Computed values

| compound | symmetry | system | method | remark | formation energy [eV] |
|---|---|---|---|---|---|
| Mo₃W₈Ta | #12 | neutral antisite tungsten on the molybdenum sublattice (W_Mo) (next to 1 Mo and 7 W), pure-element reservoirs, 36-atom supercell | HSE06 | doubtful: it includes the strain energy of another functional's geometry | -0.04 |
| SnLa₆O₁₂ | #148 | neutral interstitial lanthanum (Laᵢ), pure-element reservoirs, 38-atom supercell | MACE-MPA-0 (machine-learned potential) | - | -7.74 |